Simulation summary

Si2H6 on the (110) surface of molybdenum precovered with 4.5 N(CH3)2 species per nm², 1.12 nm² cell; rev-vdW-DF2 (remark: it may split as it lands); net Bader charge on the adsorbate 0.00 e; work function change on adsorption 0.04 eV; highest harmonic wavenumber of the adsorbate 2161 cm-1
BC on the (10-15) surface of ruthenium; rev-vdW-DF2; net Bader charge on the adsorbate -0.60 e; work function change on adsorption (one adsorbate per 1.35 nm²) 0.11 eV; highest harmonic wavenumber of the adsorbate 1210 cm-1
Ir(PF3)4 adsorbed on Al/Ir-terminated IrAl(110); rev-vdW-DF2 (remark: some starts fell apart, so it may be short-lived); net Bader charge on the adsorbate -0.80 e; work function change on adsorption (one adsorbate per 1.79 nm²) 0.24 eV; highest harmonic wavenumber of the adsorbate 864 cm-1
SiHN(C(CH3)(NCH(CH3)2))(CH(CH3)2)/CoSi2(110) (Co/Si-terminated); rev-vdW-DF2; net Bader charge on the adsorbate -0.89 e; work function change on adsorption (one adsorbate per 1.62 nm²) -0.89 eV; highest harmonic wavenumber of the adsorbate 3032 cm-1
MoO(NH2) adsorbed on Mo/N-terminated β-Mo2N(001); rev-vdW-DF2; net Bader charge on the adsorbate -0.64 e; work function change on adsorption (one adsorbate per 1.08 nm²) -0.23 eV; highest harmonic wavenumber of the adsorbate 3408 cm-1
CH3CH2O on the (111) surface of rhodium; rev-vdW-DF2; net Bader charge on the adsorbate -0.40 e; work function change on adsorption (one adsorbate per 1.01 nm²) -0.71 eV; highest harmonic wavenumber of the adsorbate 3012 cm-1
trisilylamine adsorbed on dried amorphous SiO2, with strained, exposed Si and 1.4 free OH per nm², coverage 0.69 per nm², intact; r2SCAN+rVV10 (remark: one small patch, and a learned potential made the glass; the surface is metastable, as it has a lower form; at best metastable, as a reacted form is lower in r2SCAN+rVV10); net Bader charge on the adsorbate 0.06 e; vacuum level shift on adsorption -0.69 eV
CH2CC/IrSi(011), Si-terminated, axes b < a < c; rev-vdW-DF2; net Bader charge on the adsorbate -1.57 e; work function change on adsorption (one adsorbate per 1.57 nm²) -0.15 eV; highest harmonic wavenumber of the adsorbate 3130 cm-1
adsorbed CH2 on Si-terminated C54-TiSi2(111); rev-vdW-DF2; net Bader charge on the adsorbate -1.33 e; work function change on adsorption (one adsorbate per 1.36 nm²) -0.21 eV; highest harmonic wavenumber of the adsorbate 3016 cm-1
SiH3(NMe2) adsorbed on bare amorphous InGaZnO4, coverage 0.86 per nm², intact; r2SCAN+rVV10 (remark: one small patch, and a learned potential made the glass; at best metastable, as a reacted form is lower in r2SCAN+rVV10); net Bader charge on the adsorbate 0.28 e; vacuum level shift on adsorption -0.63 eV
NiO(tmeda) adsorbed on Ni(111), tmeda: tetramethylethylenediamine; rev-vdW-DF2; net Bader charge on the adsorbate -0.17 e; work function change on adsorption (one adsorbate per 1.32 nm²) -1.99 eV; highest harmonic wavenumber of the adsorbate 3046 cm-1
CHCN on the (0001) surface of cobalt; rev-vdW-DF2; net Bader charge on the adsorbate -1.06 e; work function change on adsorption (one adsorbate per 0.85 nm²) -0.28 eV; highest harmonic wavenumber of the adsorbate 3008 cm-1
CH2C adsorbed on the Si-terminated (10-11) surface of hexagonal MoSi2; rev-vdW-DF2; net Bader charge on the adsorbate -1.51 e; work function change on adsorption (one adsorbate per 1.07 nm²) -0.27 eV; highest harmonic wavenumber of the adsorbate 3083 cm-1
Pt(MeCp)Me3 adsorbed on β-Si3N4(0001) with 6.0 OH and 6.0 NH per nm², coverage 0.67 per nm², intact; r2SCAN+rVV10 (remark: the surface is metastable, as it has a lower form); net Bader charge on the adsorbate 0.05 e; vacuum level shift on adsorption -0.67 eV
SiN adsorbed on the Si-terminated Mo3Si(110) surface; rev-vdW-DF2; net Bader charge on the adsorbate -1.26 e; work function change on adsorption (one adsorbate per 1.35 nm²) 0.03 eV; highest harmonic wavenumber of the adsorbate 850 cm-1
PH adsorbed on the Al-terminated RuAl(100) surface; rev-vdW-DF2; net Bader charge on the adsorbate -1.35 e; work function change on adsorption (one adsorbate per 1.07 nm²) 0.37 eV; highest harmonic wavenumber of the adsorbate 1655 cm-1
Ti(OiPr)4 adsorbed on amorphous Al2O3 with 7.2 OH per nm², coverage 0.45 per nm², intact; r2SCAN+rVV10 (remark: one small patch, and a learned potential made the glass; the surface is metastable, as it has a lower form; a bond of the surface opens); net Bader charge on the adsorbate -0.07 e; vacuum level shift on adsorption -0.68 eV
adsorbed NF3 on the NH-terminated TiN(111) surface, with NH groups occupying all of the next N positions, coverage 1.08 per nm², intact; r2SCAN+rVV10 (remark: an idealized termination; at best metastable, as a reacted form is lower in r2SCAN+rVV10); net Bader charge on the adsorbate -0.02 e; work function change on adsorption -0.10 eV
Ni(CO)4 adsorbed on the mixed aluminum/nickel-terminated (110) face of NiAl already covered with 4.3 C2H5 species per square nanometer, 0.94 nm² cell; rev-vdW-DF2; net Bader charge on the adsorbate -0.03 e; work function change on adsorption -0.32 eV; highest harmonic wavenumber of the adsorbate 2098 cm-1
B2 adsorbed on Si-terminated NbSi2(10-12); rev-vdW-DF2; net Bader charge on the adsorbate -1.94 e; work function change on adsorption (one adsorbate per 1.53 nm²) 0.00 eV; highest harmonic wavenumber of the adsorbate 1111 cm-1
acetylacetone (enol) adsorbed on Si(111), with one CH3 on each top Si atom, coverage 0.87 per nm², intact; r2SCAN+rVV10; net Bader charge on the adsorbate -0.01 e; vacuum level shift on adsorption -0.13 eV
AlMe3 adsorbed on bare Cu2O(111), coverage 0.81 per nm², intact; r2SCAN+rVV10 (remark: at best metastable, as a reacted form is lower in r2SCAN+rVV10); net Bader charge on the adsorbate 0.33 e; vacuum level shift on adsorption -0.03 eV
octafluorocyclobutane adsorbed on bare rutile SnO2(110), coverage 0.78 per nm², intact; r2SCAN+rVV10; net Bader charge on the adsorbate -0.01 e; vacuum level shift on adsorption -0.52 eV
InCl3 adsorbate on a fluorinated m-HfO2(-111) slab, 18.3 F atoms/nm², coverage 0.76 per nm², intact; r2SCAN+rVV10 (remark: partly dissociated, with a bond stretched by over 18%; the surface is metastable, as it has a lower form; a bond of the surface opens); net Bader charge on the adsorbate 0.16 e; vacuum level shift on adsorption 0.23 eV
SF6 on an isolated monolayer of MoS2, coverage 0.72 per nm², intact; r2SCAN+rVV10; net Bader charge on the adsorbate -0.02 e; vacuum level shift on adsorption -0.03 eV
atomic H on CH3C-precovered Ir(111) (3.9 CH3C/nm²), 1.03 nm² cell; rev-vdW-DF2; net Bader charge on the adsorbate -0.09 e; work function change on adsorption 0.00 eV; highest harmonic wavenumber of the adsorbate 2092 cm-1
Co(acac)2 adsorbed on Al/Co-terminated CoAl(110) precovered with 5.0 CH3 per nm², 1.6 nm² cell, acac: acetylacetonate; rev-vdW-DF2; net Bader charge on the adsorbate -0.10 e; work function change on adsorption 0.07 eV; highest harmonic wavenumber of the adsorbate 3104 cm-1
RuCp2 adsorbed on hydroxylated anatase TiO2(001), with 4.7 terminal OH per nm², coverage 0.78 per nm², intact; r2SCAN+rVV10 (remark: the real surface's reconstruction is left out); net Bader charge on the adsorbate 0.10 e; vacuum level shift on adsorption -0.54 eV
O2 on unpassivated, bare W(110), coverage 0.88 per nm², intact; r2SCAN+rVV10 (remark: at best metastable, as a reacted form is lower in r2SCAN+rVV10); net Bader charge on the adsorbate -0.71 e; work function change on adsorption 0.48 eV; magnitude of the adsorbate's Hirshfeld spin moment 0.00 μB
Zr(NMe2)4 adsorbed on Ge(100)-(2×1), with one Cl on each dimer atom, coverage 0.78 per nm², intact; r2SCAN+rVV10 (remark: the gap nearly closes, so it's sensitive to the cell and method; at best metastable, as a reacted form is lower in r2SCAN+rVV10); net Bader charge on the adsorbate 0.14 e; vacuum level shift on adsorption -0.50 eV
atomic O adsorbed on fluorinated bixbyite Y2O3(111), with 3.1 bridging F per nm², coverage 0.52 per nm²; r2SCAN+rVV10; net Bader charge on the adsorbate -0.73 e; vacuum level shift on adsorption 0.06 eV; magnitude of the adsorbate's Hirshfeld spin moment 0.00 μB
CH3CH(CH2)NCHCHNCH(CH3)CH3 adsorption on Ni-terminated δ-Ni2Si(100), axes ordered b < a < c; rev-vdW-DF2; net Bader charge on the adsorbate -0.82 e; work function change on adsorption (one adsorbate per 1.57 nm²) -0.88 eV; highest harmonic wavenumber of the adsorbate 3026 cm-1